RPBE+D3 predicts that a freestanding sheet of Bi2Te2S has an electron affinity of 4.39 eV.
GGA-PBE predicts that a freestanding sheet of CuLiBr2 (+0.5% uniaxial strain in its plane, at right angles to a shortest lattice vector) (remark: doubtful: the reference from which the result counts may be unsound) has an electron affinity of 3.16 eV.
GGA-PBE gives a freestanding sheet of In6Se5S (remark: doubtful) an electron affinity of 4.49 eV.
GGA-PBEsol predicts that a freestanding sheet of ordered GaTe0.5Se0.5 (-1% uniaxial strain in its plane, at right angles to a shortest lattice vector) (remark: doubtful) has an electron affinity of 4.11 eV.
LDA predicts that a sheet of BiSbSeTe2 (+4% biaxial strain in its plane) (remark: doubtful) has an electron affinity of 5.35 eV.
GGA-PBE gives a freestanding sheet of Ga2AlSb3S9 (remark: doubtful) an electron affinity of 4.87 eV.
GGA-PBEsol predicts that a sheet of CdCl2 (+3% uniaxial strain in its plane, at right angles to a shortest lattice vector) has an electron affinity of 3.97 eV.
revPBE gives a freestanding sheet of MnPbCl2I2 an electron affinity of 3.74 eV.
r²SCAN gives a freestanding sheet of Bi2CdTe4 (on the lattice of MnBi2Te4) an electron affinity of 4.32 eV.
GGA-PBEsol gives a freestanding sheet of GeSe (-1.5% biaxial strain in its plane) an electron affinity of 3.42 eV.
HSE06@PBE predicts that a freestanding sheet of ordered Cd0.5Zn0.5Cl2 (+3% biaxial strain in its plane) has an electron affinity of 3.82 eV.
GGA-PBEsol gives a freestanding sheet of ZrSSe (remark: doubtful) an electron affinity of 5.24 eV.
GGA-PBE gives a sheet of BiSbTe3 an electron affinity of 4.29 eV.
revPBE gives a freestanding sheet of BiSbSTe2 (+0.5% biaxial strain in its plane) an electron affinity of 4.40 eV.
LDA predicts that a freestanding sheet of PbS has an electron affinity of 3.05 eV.
GGA-PBE predicts that a freestanding sheet of Hf6S10TeSe has an electron affinity of 5.00 eV.